Calculated properties

r2SCAN+rVV10 run on Os2O3Br4 in Pmmm finished: calculated Eg = 0.0 eV
r2SCAN+rVV10 run on NdBN2 in P2_1, monoclinic finished: ΔHf = -1.5 eV/atom
perturbation theory (r2SCAN) run on ZnRh2Se4 in Fd-3m, cubic, temperature: 600, bands: hse06, carriers: electrons, doping: 19 finished: electronic dielectric constant supplied to AMSET = 14.4
HSE06 run on Ca3PdP2 in Pnma finished: birefringence at 248 nm from the HSE06 band structure = 0.137, index of refraction at λ = 248 nm (HSE06) = 1.96
HSE06 with independent particles run on thoreaulite (SnTa2O6), wavelength: 532 finished: HSE06 absorption coefficient at 532 nm = 0 per μm, ion-clamped IPA dielectric constant computed on HSE06 bands = 4.93, HSE06 Abbe number = 16.9
r2SCAN run on MgAgAs-type LuNiSb, (100) slab, treated as non-magnetic finished: E_surf = 1.4 J/m2
r2SCAN run on Zr7Al in Fm-3m, cubic finished: average volume per atom = 22 A^3/atom
r2SCAN run on Rb2LiGaF6 in Fm-3m, cubic, (111) slab (remark: perhaps lowered by a distortion) finished: E_surf = 0.8 J/m2
r2SCAN run on Ba2MgIrO6 in Fm-3m, cubic, (110) slab finished: E_surf = 1.2 J/m2
r2SCAN run on ZnIr2Se4 in Fd-3m, cubic, temperature: 300 finished: phonon thermal conductivity κph in the direction where it is highest, from the Boltzmann equation with r2SCAN at 300 K = 17.03 W m⁻¹ K⁻¹, isotopically pure average lattice thermal conductivity at 300 K (r2SCAN, BTE) = 17.37 W m⁻¹ K⁻¹, proportion of heat-carrying phonon scattering due to four-phonon interactions in an r2SCAN BTE calculation at 300 K = 4.2 %, MFP below which phonons contribute 50% of κ_lat at 300 K (r²SCAN, BTE) = 177.9 nm, lattice contribution to the thermal conductivity along a at 300 K (Boltzmann transport, r2SCAN functional) = 17.03 W m⁻¹ K⁻¹, r2SCAN lattice thermal conductivity κL in the b direction at 300 K from the phonon Boltzmann equation = 17.03 W m⁻¹ K⁻¹
r2SCAN run on Heusler YbPd2Pb (remark: the magnetic order is undecided) finished: net spin moment = 0.0 μB per atom
an optimally tuned hybrid (PBE-based) run on Li5Al3B2Te10 in I-4, tetragonal finished: tuned SR EXX fraction = 40.3 %, spread Ω of the Wannier function used in the optimal tuning = 2.83 Å²
isotropic Eliashberg theory in r2SCAN run on Mo2TcC in R-3m, rhombohedral, spin-orbit: if heavy finished: isotropic Migdal–Eliashberg critical temperature = 15.4 K
r2SCAN run on IrAlGe in P4mm, tetragonal finished: shear modulus G = 73 GPa, tensile modulus = 188 GPa
r2SCAN run on SrMgZn2O4 in Pmn2_1, orthorhombic finished: maximum thickness-extensional electromechanical coupling k_t² = 8.2 %, maximum longitudinal piezoelectric coefficient d33 = 12.8 pC/N, maximum longitudinal piezoelectric stress coefficient = 1.08 C/m2, largest transverse piezoelectric stress coefficient e31,f of a film clamped in plane = 1.13 C/m2, highest longitudinal piezoelectric g constant = 133.4 mV m/N, maximum energy harvesting figure of merit e31,f²/ε = 15.9 GPa
r2SCAN run on yttrium hexaboride in Pm-3m, cubic, (110) slab finished: WF = 3.8 eV; vs lab value: YB6 (Pm-3m): work function 2.2 eV
r2SCAN, for the best-conducting or the mean polarisation run on NiCu3Ga4Al4 in R-3m, rhombohedral (remark: above a zero of ε1 at 2.27 eV that is too damped to count) finished: ħω_p of the lowest plasmon (most conductive polarisation or polarisation average) = 15.08 eV
PBEsol run on Sr3Y3N5 in Cm finished: net spin moment = 0.0 μB per atom
r2SCAN run on Os11IrSi12 in P3, trigonal finished: direction-averaged CLTE at 300 K (full QHA with r2SCAN) = 3.7 ×10⁻⁶ K⁻¹, percentage of the positive CTE contribution offset by negative-Grüneisen modes at 300 K (r2SCAN) = 2 %
r2SCAN+D4 run on TeSe4 in Cc, monoclinic finished: net spin moment = 0.0 μB per atom
Boltzmann equation in PET-MAD, on a structure that the potential relaxed and DFT didn't, with Ta's mass set to 92.9 run on Na2TaNbO4 in P-6m2, hexagonal, temperature: 300, mass of: Ta, mass: 92.9 finished: proportion of lattice thermal conductivity due to intermode tunnelling at 300 K (Boltzmann transport, ML interatomic potential, modified mass for one element) = 0.46 %, relative contribution of four-phonon processes to the scattering of heat-carrying modes at 300 K, from the Boltzmann transport equation with a machine-learned potential and one element's atomic mass modified = 7.0 %, mean free path above which phonons carry half of the heat at 300 K (Boltzmann transport equation, machine-learned potential, altered mass for one element) = 48.0 nm, phonon BTE thermal conductivity in the a direction at 300 K from an ML potential with a modified mass for one atomic species = 40.73 W m⁻¹ K⁻¹, lattice thermal conductivity along the b axis at 300 K from the Boltzmann transport equation using a machine-learning potential with the atomic mass of one element changed = 40.73 W m⁻¹ K⁻¹, lattice thermal conductivity along the c axis at 300 K (BTE, machine-learning potential) with the atomic mass of one element changed = 9.90 W m⁻¹ K⁻¹
r2SCAN run on Hf2TaC2P in P63mc finished: bulk elastic modulus = 228 GPa
HSE06 run on Sr6GeN2Se in Pmn2_1, orthorhombic finished: net spin moment = 0.0 μB per atom
PBEsol run on Be12SiB6 in P3m1, wavelength: 633, thickness: 10 finished: reflectance contrast between polarisations at 633 nm = 18 points, a* − b* = 19